At the r²SCAN level, V6RuCo [Pm-3, cubic] (-1% [001] uniaxial strain) shows a density of states within about 0.2 eV of the Fermi energy of 0.772 states/eV per atom, an E_strain of 1.463 meV per atom and an axial stress under uniaxial loading (tensile positive) of -3.617 GPa.
According to r²SCAN, Cu3AsCl3 [Pm, monoclinic] has an elastic Debye temperature θ_D of 224.1 K.
At the r²SCAN level, Ru2AgCu5 [P3m1, trigonal] (remark: doubtful: the average over energy may be far from the value at the Fermi level itself, and can even change the other way) shows a density of states within about 0.2 eV of the Fermi energy of 0.747 states/eV per atom.
According to r²SCAN, ordered In0.2Ga0.8N [Cm, monoclinic] (at 1.5 gigapascals) has a hole effective mass m_h* harmonically averaged over directions of 0.363 m_e.